Computed values

- (0001)-oriented 4H-SiC whose topmost Si atoms each carry one OH, reaction O-H* + HfCp(NMe2)3 → O-Hf(NMe2)3* + CpH (HfCp(NMe2)3 = (cyclopentadienyl)tris(dimethylamido)hafnium), 0.98 nm² supercell: r2SCAN+rVV10 (remark: on the hexagonally stacked one of this polytype's two terraces; other bonds change too) length of the new Hf-O bond in the product 2.03 Å